Ag2CuSn (Pmm2, no. 25) | DFT (r2SCAN) | lattice constant a: 4.632 Å | lattice constant b: 5.988 Å | lattice constant c: 4.995 Å